Calculated properties

## CaZn(CO3)2 [R-3, no. 148], n-type conduction
r2SCAN + SOC results
thermopower at 600 K for a doping level of 1e+18 cm⁻³: -599 uV/K
thermopower at 600 K for a doping level of 1e+19 cm⁻³: -401 uV/K
thermopower at 600 K for a doping level of 1e+20 cm⁻³: -211 uV/K
thermopower at 600 K for a doping level of 1e+21 cm⁻³: -67 uV/K

## palladium tetrafluoride [Fdd2, no. 43], n-type conduction
HSE06 + SOC results
remark: The electrons are so heavy that they may hop rather than move in bands, which the calculation assumes
thermopower at 600 K for a doping level of 1e+18 cm⁻³: -843 uV/K
thermopower at 600 K for a doping level of 1e+19 cm⁻³: -645 uV/K
thermopower at 600 K for a doping level of 1e+20 cm⁻³: -446 uV/K
thermopower at 600 K for a doping level of 1e+21 cm⁻³: -244 uV/K